rutile TiO2 with 1 Gd for Ti and 1 F for O in 16 formula units, lowest arrangement found, stress-free, space group Cm, the ideal rutile cell's axes a ≤ b, single domain at 0 K and fixed strain by r2SCAN+rVV10 with PBEsol's Born charges and ε∞ (remark: this method missed its lab check; the rutile cell can't hold a distortion that may lower it; the cell is polar, so this may be a frozen ferroelectric's response; undoped rutile TiO2 comes out much too soft) => mean static permittivity 147, static permittivity along a 113, static permittivity along b 113, static permittivity along c 216
SrTiO₃–SrZrO₃ perovskite superlattice with (110) orientation, 2+2 cation planes per period, relaxed, P1c1, pseudocubic a ≤ b, single-domain at 0 K, no strain relaxation under field by LDA (remark: the same calculation in r2SCAN+rVV10 missed its lab check; the cell is polar, so this may be a frozen ferroelectric's response; omits the quantum motion that keeps real SrTiO3 non-polar) => mean static permittivity 54.2, static permittivity normal to the layers 72.5, static permittivity along a 65.2, static permittivity along b 65.2, static permittivity along c 32.4
perovskite BaTiO₃:Na,Nb (1 Na_Ba + 1 Nb_Ti per 8 f.u.), single SQS cell clamped at its stress-free shape and volume, R3m space group, pseudocubic setting with a ≤ b ≤ c, one domain, T = 0 K by r2SCAN+rVV10 with PBEsol's Born charges and ε∞ (remark: this method missed its lab check; the cell is polar, so this may be a frozen ferroelectric's response) => mean static permittivity 75.3, static permittivity along a 75.3, static permittivity along b 75.3, static permittivity along c 75.3
polar orthorhombic (Pca2_1) HfO₂, La on 12.5% of cation sites, Si on 6.25% of cation sites, compensating O vacancies on 3.12% of O sites, stress-free, Hf₂₆La₄Si₂O₆₂ SQS supercell, one configuration by HSE06 => mean static permittivity (at fixed strain) 23.2, static permittivity along the long axis a (at fixed strain) 21.2, static permittivity along b (at fixed strain) 24.7, static permittivity along the polar axis c (at fixed strain) 23.8
silicon-doped Hf₀.₇₅Zr₀.₂₅O₂, monoclinic P21/c polymorph, 6.25% cation-site doping, stress-free, Hf₂₃Zr₇Si₂O₆₄ SQS supercell, one configuration by r²SCAN => mean static permittivity (at fixed strain) 17.8, lowest principal static permittivity (at fixed strain) 15.1, middle principal static permittivity (at fixed strain) 18.0, highest principal static permittivity (at fixed strain) 20.2
tetragonal (P42/nmc) HfO2 with Li on 6.25% of the cation sites and compensating vacancies on 4.69% of the O sites, stress-free, one quasi-random Hf30Li2O61 cell by r2SCAN+rVV10 (remark: this method missed its lab check; the tetragonal cell is distorted, and is tetragonal only on average) => mean static permittivity (at fixed strain) 34.3, lowest principal static permittivity (at fixed strain) 23.0, middle principal static permittivity (at fixed strain) 24.5, highest principal static permittivity (at fixed strain) 55.5
HfO₂ in the tetragonal P42/nmc structure with Ag replacing 6.25% of the cations, charge-balanced by vacancies on 4.69% of the O sites, stress-free, Hf₃₀Ag₂O₆₁ SQS supercell, one configuration by HSE06 (remark: the same calculation in r2SCAN+rVV10 missed its lab check; the tetragonal cell is distorted, and is tetragonal only on average) => mean static permittivity (at fixed strain) 27.2, lowest principal static permittivity (at fixed strain) 22.4, middle principal static permittivity (at fixed strain) 25.1, highest principal static permittivity (at fixed strain) 34.0
a (110) superlattice of perovskite SrTiO3 and SrHfO3, 2 and 2 cation planes in turn, stress-free, space group Pc, pseudocubic axes a ≤ b, single domain at 0 K and fixed strain by GGA-PBEsol (remark: the same calculation in r2SCAN+rVV10 missed its lab check; the cell is polar, so this may be a frozen ferroelectric's response; omits the quantum motion that keeps real SrTiO3 non-polar) => mean static permittivity 52.4, static permittivity normal to the layers 66.9, static permittivity along a 63.4, static permittivity along b 63.4, static permittivity along c 30.3
polar Pca2₁ HfO₂ with cation-site fractions of 6.25% Ca and 12.5% Ta, stress-free, Hf₂₆Ta₄Ca₂O₆₄ SQS supercell, one configuration by HSE06 => mean static permittivity (at fixed strain) 23.6, static permittivity along the long axis a (at fixed strain) 19.8, static permittivity along b (at fixed strain) 27.3, static permittivity along the polar axis c (at fixed strain) 23.9
perovskite SrTiO3 with 1 Ba for Sr and 1 Zr for Ti in 8 formula units, one quasi-random cell, stress-free, space group R3, pseudocubic axes a ≤ b ≤ c, single domain at 0 K and fixed strain by GGA-PBEsol (remark: the same calculation in r2SCAN+rVV10 missed its lab check; the cell is polar, so this may be a frozen ferroelectric's response; omits the quantum motion that keeps real SrTiO3 non-polar) => mean static permittivity 83.6, static permittivity along a 83.6, static permittivity along b 83.6, static permittivity along c 83.6
perovskite SrHfO₃:Na,F (1 Na_Sr + 1 F_O per 8 f.u.), most stable configuration found, fully relaxed, Pm symmetry, pseudocubic a ≤ b ≤ c, clamped single-domain values at 0 K by LDA (remark: the same calculation in r2SCAN+rVV10 missed its lab check) => mean static permittivity 26.6, static permittivity along a 27.8, static permittivity along b 26.5, static permittivity along c 25.5
perovskite BaZrO₃ with 2 substitutional N_O and 1 V_O in 8 formula units, most stable configuration found, fully relaxed, Pm symmetry, pseudocubic a ≤ b ≤ c, clamped single-domain values at 0 K by GGA-PBEsol (remark: the same calculation in r2SCAN+rVV10 missed its lab check; a very soft mode makes the permittivity uncertain along one axis; functionals disagree on whether it's polar; the cell is polar, so this may be a frozen ferroelectric's response; its symmetry isn't settled) => mean static permittivity 51.0, lower bound on the static permittivity along a 48, static permittivity along b 48.6, static permittivity along c 50.1
polar Pca2₁ Hf₀.₅Zr₀.₅O₂ with cation-site fractions of 3.12% Ba and 6.25% Ta, stress-free, Zr₁₅Hf₁₄Ta₂BaO₆₄ SQS supercell, one configuration by LDA => mean static permittivity (at fixed strain) 24.1, static permittivity along the long axis a (at fixed strain) 21.4, static permittivity along b (at fixed strain) 27.0, static permittivity along the polar axis c (at fixed strain) 24.0
tetragonal (P42/nmc) HfO2 with Sc on 6.25% of the cation sites and H on 3.12% of the anion sites, stress-free, one quasi-random Hf30Sc2O62H2 cell by r²SCAN (remark: the same calculation in r2SCAN+rVV10 missed its lab check; the cell is held, and may deform if free) => mean static permittivity (at fixed strain) 60.6, lowest principal static permittivity (at fixed strain) 18.0, middle principal static permittivity (at fixed strain) 63.8, highest principal static permittivity (at fixed strain) 100.1
monoclinic (P21/c) Hf0.5Zr0.5O2 with Ba on 6.25% of the cation sites and W on 6.25% of the cation sites, stress-free, one quasi-random Hf14Zr14Ba2W2O64 cell by r²SCAN => mean static permittivity (at fixed strain) 23.8, lowest principal static permittivity (at fixed strain) 18.8, middle principal static permittivity (at fixed strain) 23.6, highest principal static permittivity (at fixed strain) 29.2
(Sc, V) co-doped monoclinic HfO₂ (P21/c) with 6.25% Sc and 6.25% V on the cation sites, stress-free, Hf₂₈Sc₂V₂O₆₄ SQS supercell, one configuration by r²SCAN => mean static permittivity (at fixed strain) 20.3, lowest principal static permittivity (at fixed strain) 15.3, middle principal static permittivity (at fixed strain) 22.0, highest principal static permittivity (at fixed strain) 23.5